According to r2SCAN, Cl on O's site next to Ge on Al's site in alpha-Al2O3 [R-3c] (charge -2) has an O Bader charge averaged over 2 atoms located 2.1 Å from the center of the defect of -1.62 e, an atoms-in-molecules (AIM) charge of one aluminum atom 2.4 Å from the defect's center of 2.50 e, an O Bader charge averaged over 2 atoms located 2.5 Å from the center of the defect of -1.65 e, an atoms-in-molecules (AIM) charge of one aluminum atom 2.6 Å from the defect's center of 2.51 e, an atoms-in-molecules (AIM) charge of one oxygen atom 2.7 Å from the defect's center of -1.68 e and an atoms-in-molecules (AIM) charge of one oxygen atom 3.1 Å from the defect's center of -1.63 e. According to r2SCAN, Zn on Ga's site next to Zr on Ga's site in beta-Ga2O3 [C2/m] (charge 0, on the Ga site with 6 O at 1.94 to 2.07 Å, atom: O with 1 Ga at 1.83 Å, 1 Zr at 1.97 Å and 1 Zn at 2.09 Å, 2.0 Å from the defect) has a QTAIM atomic charge of O in the ground state of -1.29 e and a change in O Bader charge relative to the perfect crystal of 0.01 e. According to r2SCAN, Ge_Zr-Ga_Zr in monoclinic ZrO₂ [No. 14] (charge -1) has an atoms-in-molecules (AIM) charge of one oxygen atom 3.0 Å from the defect's center of -1.33 e, an atoms-in-molecules (AIM) charge of one oxygen atom 3.4 Å from the defect's center of -1.30 e, an atoms-in-molecules (AIM) charge of one oxygen atom 3.7 Å from the defect's center of -1.34 e, an atoms-in-molecules (AIM) charge of one oxygen atom 3.8 Å from the defect's center of -1.30 e, an atoms-in-molecules (AIM) charge of one oxygen atom 3.9 Å from the defect's center of -1.31 e and an atoms-in-molecules (AIM) charge of one zirconium atom 3.9 Å from the defect's center of 2.66 e. According to r²SCAN on r²SCAN+rVV10 geometries, an O atom (in C5O5W; bonded to C; 4.8 Å above the adsorbate-free surface's top heavy atom) of the adsorbed product of the step W(CO)6 → W(CO)5* + CO on α-cristobalite SiO2(101) with 4.9 single silanols per nm² (coverage 0.61 per nm²) (remark: the product may have lower forms) has a Q_Bader of O (ground state) of -1.16 e, a Bader charge on O in the core-hole state, including the charge of the hole of -0.68 e and a change in adsorbate Bader electron population from the ground state to the core-hole state (overestimates electron transfer) of 0.07.